Simulation summary

Formula	Case	Method	Remark	Result
unsupported 6-cation-layer ZrO2 (001) slab cleaved from the antipolar Pbca phase	Miller indices referred to the 10.1 × 5.3 × 5.1 Å cell, unpassivated, 1 Si_Zr per 53 Å² surface cell, dopants in the middle layers	r2SCAN+rVV10	not checked against measurements	layer-resolved mean bond-vector change on doping, cation layer 1 from either surface, face-averaged 0.14 Å; layer-resolved mean bond-vector change on doping, cation layer 2 from either surface, face-averaged 0.19 Å; layer-resolved mean bond-vector change on doping, cation layer 3 from either surface, face-averaged 0.29 Å
substrate-free film of 7 cation layers cut parallel to (0001) from a wurtzite-type GaN crystal (P63mc)	2×2 lateral cell, 3 adsorbed OH⁻ on the positive polar face and 3 H⁺ on the negative one, 1 Y on Ga sites per 35 Å² in the first cation layer of the negative face	r2SCAN+rVV10	not checked against measurements	mean bond-vector displacement upon doping in cation plane 1, counted from the positive polarization face 0.00 Å; mean bond-vector displacement upon doping in cation plane 2, counted from the positive polarization face 0.00 Å; mean bond-vector displacement upon doping in cation plane 3, counted from the positive polarization face 0.00 Å; mean bond-vector displacement upon doping in cation plane 4, counted from the positive polarization face 0.01 Å; mean bond-vector displacement upon doping in cation plane 5, counted from the positive polarization face 0.02 Å; mean bond-vector displacement upon doping in cation plane 6, counted from the positive polarization face 0.05 Å
unsupported (-111) nanosheet comprising 6 cationic layers of m-HfO2 (P21/c)	bare film, 1 Hf replaced by La with 1 H at interstitial sites per 44 Å², dopants in the first cation layer	r2SCAN+rVV10	not checked against measurements	mean change on doping in the bond vectors of cation layer 1, counted from the face near the dopants 0.30 Å; mean change on doping in the bond vectors of cation layer 2, counted from the face near the dopants 0.07 Å; mean change on doping in the bond vectors of cation layer 3, counted from the face near the dopants 0.02 Å; mean change on doping in the bond vectors of cation layer 4, counted from the face near the dopants 0.01 Å; mean change on doping in the bond vectors of cation layer 5, counted from the face near the dopants 0.01 Å; mean change on doping in the bond vectors of cation layer 6, counted from the face near the dopants 0.01 Å
slab model of the orthorhombic Pca21 Hf0.5Zr0.5O2 (001) surface (free-standing, 6 cation layers)	polar axis c, Hf and Zr in alternate planes, 1×2 cell, with 2 × (OH⁻ added on the positive face and H⁺ added on the negative face), doped with 2 N for O and 1 O vacancy per 53 Å² cell, dopants in the outermost cation layer at the polarization's positive face	r2SCAN+rVV10	not checked against measurements; includes a lasting rearrangement of the host	mean bond-vector displacement upon doping in cation plane 1, counted from the positive polarization face 0.53 Å; mean bond-vector displacement upon doping in cation plane 2, counted from the positive polarization face 0.13 Å; mean bond-vector displacement upon doping in cation plane 3, counted from the positive polarization face 0.04 Å; mean bond-vector displacement upon doping in cation plane 4, counted from the positive polarization face 0.01 Å; mean bond-vector displacement upon doping in cation plane 5, counted from the positive polarization face 0.01 Å; mean bond-vector displacement upon doping in cation plane 6, counted from the positive polarization face 0.00 Å